First-principles data

1. stannite-type Cu$_2$Se$_4$SnZn, Se-site Bi, 1 in 16: r²SCAN lattice constant a 5.707 Å, lattice constant c 11.55 Å, mean distance from the doped site to its 4 nearest neighbours 2.684 Å, change in volume per atom 1.752 %
2. Ag2CrBr6 [R-3], sheet, 2 layers: optB88-vdW density of states within about 0.2 eV of the Fermi level 1.042 states/eV per atom, spin polarisation near the Fermi level 21.02 %, largest spin moment on one atom 2.871 μB
3. S$_4$SnZr [P2$_1$/m, monoclinic], sheet, 1 layer: HSE06+D3 cleavage energy 0.2 J/m2
4. SrSnO3 [C2221], neutral O interstitial, 40-atom cell, from the pure elements: r²SCAN defect formation energy 0.2 eV
5. Al$_{10}$NbRu$_2$TaTi$_2$ [I4/mmm, tetragonal]: HSE volume 15 Å³/atom
6. KMgSiTe$_4$Tl [I222, orthorhombic]: GGA-PBEsol theoretical widest gap near the Fermi level 1.402 eV, theoretical gap between filled and empty levels 1.402 eV
7. Al$_2$GaIn$_7$P$_8$Sb$_2$ [Pm, monoclinic]: r²SCAN volume 26 Å³/atom
8. F$_2$O$_6$P$_2$Zr, neutral F monovacancy in a sheet, 33-atom cell: HSE height between the outermost atoms 6.269 Å, mean outward shift of the defect site's first shell of neighbours -0.033 Å, largest shift of a host atom 0.033 Å
9. C40 CrSi$_2$(0001) slab [P6$_2$22, hexagonal], 8.4 Å film: SevenNet-l3i5 (machine-learned potential) surface energy 1.4 J/m2
10. Sb$_3$Te$_4$ [Cmmm, orthorhombic]: MACE-MPA-0 (machine-learned potential) volume 34 Å³/atom
11. Br$_2$CsF$_2$Rb(100) slab [I4mm, tetragonal], 6.2 Å film: HSE theoretical smallest direct gap 2.464 eV
12. AlMg$_{14}$Sn [P312, trigonal], neutral Mg monovacancy (next to 1 Al, 10 Mg and 1 Sn), 48-atom cell: HSE density of states within about 0.4 eV of the Fermi level 0.388 states/eV per atom
13. C54 TiSi2 [Fddd], Bi substituting for Ti, 1 in 12: r²SCAN density of states within about 0.4 eV of the Fermi level 0.373 states/eV per atom
14. Ir3Co4Pt [P4mm], (110) surface, 3.7 Å film: HSE (remark: doubtful: it includes the strain energy of another functional's geometry) surface energy 2.3 J/m2
15. InNTi$_3$ [Pm-3m, cubic], In-site Bi, 1 in 8: optB86b-vdW (remark: doubtful: the moment doesn't fit the electron count, so bands are partly filled on this k-mesh) net spin moment of the cell 2.476 μB, largest spin moment on one atom 0.219 μB
16. MgSc2Hf [R-3m], (11-20) surface, 11.1 Å film: GGA-PBEsol surface energy 1.4 J/m2
17. AsCu$_4$La$_2$P$_2$ [C222$_1$, orthorhombic]: PET-OMat-S (machine-learned potential) volume 18 Å³/atom
18. NiPd$_5$ [R32, rhombohedral]: r2SCAN-L density of states within about 0.4 eV of the Fermi level 1.528 states/eV per atom, spin polarisation near the Fermi level -38.82 %, largest spin moment on one atom 1.048 μB
19. Mo$_5$N$_8$Ta$_2$W [P3m1, trigonal], Mo-site Bi (site 2 of 5), 20% Bi: r²SCAN change in volume per atom 11.06 %
20. Ba$_2$Cu$_6$P$_3$(10-10) slab [P-62m, hexagonal], 13.3 Å film: r²SCAN density of states within about 0.2 eV of the Fermi level 0.196 states/eV per atom
21. AlMn$_2$Si(110) slab [P4/mmm, tetragonal], 8.1 Å film: r²SCAN net moment 1.3 μB/atom
22. Mo$_4$S$_{10}$W [Cm, monoclinic], sheet, 2 layers: BEEF-vdW (remark: doubtful) ionization energy 5.8 eV
23. Au$_2$BaS$_2$Se$_2$Sn [C2, monoclinic]: mBJ mean electron mass 0.62 m_e
24. NbCoAs [Pnma], neutral Co-on-Nb antisite, 24-atom cell: GGA-PBEsol density of states within about 0.4 eV of the Fermi level 0.781 states/eV per atom, spin polarisation near the Fermi level -7.21 %, net spin moment of the cell 2.184 μB, largest spin moment on one atom 1.080 μB